DFT results

Crystal & Space group & Functional & Result \\
\hline
tetragonal Ni$_{2}$PdVGe$_{2}$ & No. 99 & PBEsol & density of states N(E) averaged over approximately E$_{F}$ ± 0.4 eV 0.903 states/eV per atom \\
tetragonal ZnCaRb$_{2}$F$_{6}$ & No. 123 & PBEsol+D3 & calculated largest E$_{g}$ near the Fermi energy 4.987 eV; calculated energy of the lowest unoccupied state relative to the highest occupied state 4.987 eV \\
monoclinic AlGa$_{2}$In$_{2}$As$_{5}$ & No. 8 & HSE06@PBE & calculated minimum direct energy gap 1.202 eV \\
CrGeTe2 & P-3m1 & LDA & density of states N(E) averaged over approximately E$_{F}$ ± 0.2 eV 0.360 states/eV per atom; ⟨v$_{F}$⟩ 4.896 10⁵ m/s; near-E$_{F}$ spin polarization 87.58 %; maximum site-projected spin moment 4.073 μ_B \\